ordered Mg$_{0.25}$Cd$_{0.25}$Zn$_{0.5}$S (space group I$\bar{4}$2m, no. 121), ε_[110] = -1.5%, uniaxial by DFT-r2SCAN => energy relative to the unstrained cell 1.153 meV/atom, uniaxial stress, positive in tension -1.143 GPa
pseudowollastonite-type SrSiO$_3$, under biaxial strain of +3.6% in the (001) plane by DFT-r2SCAN (remark: doubtful: two programs disagree under PBEsol) => energy relative to the unstrained cell 12.26 meV/atom
ordered Mg$_{0.5}$Cd$_{0.5}$S (space group R3m, no. 160), under biaxial strain of -0.75% in the (0001) plane by DFT-PBEsol => energy relative to the unstrained cell 0.879 meV/atom, mean in-plane stress, positive in tension -0.759 GPa
CdZn$_3$Mg$_2$S$_2$Se$_4$ (space group P1, no. 1), -4.5% biaxial (100) strain at constant perpendicular cell length by DFT-PBEsol => energy relative to the unstrained cell 43.97 meV/atom, mean in-plane stress, positive in tension -7.323 GPa
monoclinic Cu$_2$SiS$_3$ (space group Cc, no. 9), strained +3.6% in shear between [010] and [100] by DFT-r2SCAN => energy relative to the unstrained cell 3.026 meV/atom, shear stress 1.541 GPa
YNaO$_2$ (space group P6$_3$/mmc, no. 194), uniaxial ε_[11$\bar{2}$0] = +2%, ε$_⊥$ = 0 by TM => energy relative to the unstrained cell 3.082 meV/atom, uniaxial stress, positive in tension 4.072 GPa
ordered In$_{0.5}$Al$_{0.5}$N (space group P3m1, no. 156), under biaxial strain of +1% in the (11$\bar{2}$0) plane by DFT-PBEsol => energy relative to the unstrained cell 2.486 meV/atom, mean in-plane stress, positive in tension 3.135 GPa
nine-layer rhombohedral RuBaO$_3$, strained +5.4% in shear between [1$\bar{1}$00] and [11$\bar{2}$0] by PET-OMat-S (machine-learned potential) => energy relative to the unstrained cell 5.973 meV/atom, shear stress 2.529 GPa
MgZnSSe (space group P-4m2), +3% biaxial strain in the (001) plane by PET-OMAD-S (machine-learned potential) => energy relative to the unstrained cell 7.430 meV/atom, mean in-plane stress, positive in tension 1.729 GPa
ordered Ge$_{0.25}$Si$_{0.75}$C (space group P$\bar{4}$m2, no. 115), uniaxial ε_[001] = +3%, ε$_⊥$ = 0 by PET-OMat-S (machine-learned potential) => energy relative to the unstrained cell 10.71 meV/atom, uniaxial stress, positive in tension 10.41 GPa
Mo$_5$Ta (space group Cmmm, no. 65), under biaxial strain of +2% in the (001) plane by EAM (force field) => energy relative to the unstrained cell 15.84 meV/atom, mean in-plane stress, positive in tension 7.671 GPa
ordered Ge$_{0.5}$Si$_{4.5}$C (space group Pmm2, no. 25), ε_[100] = +0.8%, uniaxial by DFT-HSE06 => energy relative to the unstrained cell 0.682 meV/atom, uniaxial stress, positive in tension 1.619 GPa
HfK$_2$H$_6$ (space group P$\bar{6}$2m, no. 189), +1.5% biaxial (0001) strain at constant perpendicular cell length by TM => energy relative to the unstrained cell 1.368 meV/atom, mean in-plane stress, positive in tension 1.344 GPa
CuNa$_4$KO$_2$Se (space group P4/mmm, no. 123), ε_[001] = +3%, uniaxial by DFT-PBEsol => energy relative to the unstrained cell 4.181 meV/atom, uniaxial stress, positive in tension 2.061 GPa
powellite (MoCaO$_4$), ε_[001] = -1%, uniaxial by r2SCAN+rVV10 => energy relative to the unstrained cell 0.582 meV/atom, uniaxial stress, positive in tension -1.196 GPa
Li$_3$SbS$_4$ (space group P$\bar{4}$3m, no. 215), under biaxial strain of -0.5% in the (001) plane by MACE-MPA-0 (machine-learned potential) => energy relative to the unstrained cell 0.147 meV/atom, mean in-plane stress, positive in tension -0.213 GPa
MgCdO2 (space group R-3m), +1.6% biaxial strain in the (0001) plane by DFT-r2SCAN => energy relative to the unstrained cell 4.786 meV/atom, mean in-plane stress, positive in tension 4.400 GPa
AlB$_4$N$_5$ (space group I$\bar{4}$, no. 82), under biaxial strain of +3% in the (001) plane by GFN1-xTB (tight binding) => energy relative to the unstrained cell 20.85 meV/atom, mean in-plane stress, positive in tension 15.54 GPa
L10 CuAu (space group P4/mmm, no. 123), ε_[100] = +2%, uniaxial by EAM (force field) => energy relative to the unstrained cell 2.213 meV/atom, uniaxial stress, positive in tension 2.412 GPa
rhombohedral BiBaO$_3$, ε_[0001] = +0.8%, uniaxial by optB88-vdW => energy relative to the unstrained cell 0.454 meV/atom, uniaxial stress, positive in tension 1.002 GPa
Mn4Al3Si (space group P4/mmm), +1.5% biaxial strain in the (001) plane by MACE-MPA-0 (machine-learned potential) => energy relative to the unstrained cell 1.110 meV/atom, mean in-plane stress, positive in tension 0.766 GPa
infinite-layer CuCaO$_2$, under biaxial strain of +1% in the (100) plane by PET-OMAD-S (machine-learned potential) => energy relative to the unstrained cell 1.549 meV/atom, mean in-plane stress, positive in tension 2.086 GPa
orthorhombic PdSi, under biaxial strain of -1.2% in the (100) plane by PET-OMat-S (machine-learned potential) => energy relative to the unstrained cell 2.719 meV/atom, mean in-plane stress, positive in tension -2.381 GPa
Hf$_2$N$_2$S (space group P$\bar{3}$m1, no. 164), ε_[0001] = +1.5%, uniaxial by DFT-r2SCAN => energy relative to the unstrained cell 2.330 meV/atom, uniaxial stress, positive in tension 3.628 GPa
ordered Ga$_{0.2}$Al$_{0.8}$N (space group Immm, no. 71), ε_[010] = +3%, uniaxial by DFT-PBEsol => energy relative to the unstrained cell 6.885 meV/atom, uniaxial stress, positive in tension 8.367 GPa
Si$_2$CSn (space group Fmm2, no. 42), under biaxial strain of -3% in the (010) plane by DFT-PBEsol => energy relative to the unstrained cell 22.82 meV/atom, mean in-plane stress, positive in tension -6.793 GPa
ordered In$_{0.25}$Al$_{0.75}$P$_{0.25}$As$_{0.75}$ (space group Pmm2, no. 25), ε_[010] = -3%, uniaxial by r2SCAN+D3(BJ)-ATM => energy relative to the unstrained cell 7.703 meV/atom, uniaxial stress, positive in tension -3.574 GPa
ordered ScTe$_{0.5}$Se$_{1.5}$ (space group P1, no. 1), under biaxial strain of -3% in the (010) plane by PET-OMat-S (machine-learned potential) => energy relative to the unstrained cell 9.415 meV/atom, mean in-plane stress, positive in tension -1.972 GPa
AlBNP (space group Pmm2, no. 25), under biaxial strain of -3% in the (010) plane by r2SCAN-L (remark: doubtful) => energy relative to the unstrained cell 15.30 meV/atom
ordered MgS$_{0.6}$Se$_{0.2}$Te$_{0.2}$ (space group Imm2, no. 44), strained +4.5% in shear between [100] and [010] by DFT-PBEsol => energy relative to the unstrained cell 1.698 meV/atom, shear stress 0.482 GPa
WV (space group Fd$\bar{3}$m, no. 227), under biaxial strain of -0.75% in the (111) plane by PET-OMat-S (machine-learned potential) => energy relative to the unstrained cell 1.216 meV/atom, mean in-plane stress, positive in tension -1.748 GPa
Cs2CaCd2S4 (space group C2/m), +2.4% uniaxial strain along [100], other dimensions held by DFT-r2SCAN => energy relative to the unstrained cell 2.362 meV/atom, uniaxial stress, positive in tension 1.044 GPa